formula  space group  method  remark  result
Mg$_3$AlGaO$_6$  R3m  hybrid DFT (HSE06)  doubtful: it includes the strain energy of another functional's geometry  formation energy per atom -2.59 eV/atom
HfPdIn  P63/mmc  WC  -  DOS within ~0.2 eV of E$_F$ 0.547 states/eV per atom